Computed values

We ran r2SCAN+D3(BJ) on C10H6S2 (P-1) (at 0.5 GPa) and found that its theoretical band gap E_g is 2.50 eV.
We ran hybrid DFT (HSE06) on 6H-Ba4Ta2O9 (P63/m) and found that its theoretical band gap E_g is 5.60 eV.
When La4AsTe3 (Cmmm) is calculated with HSE12s, the theoretical band gap E_g is 0.00 eV.
When Mn2FeRh2CoAl2 (P-4m2) is calculated with PBEsol+DMFT, the theoretical band gap E_g is 0.00 eV.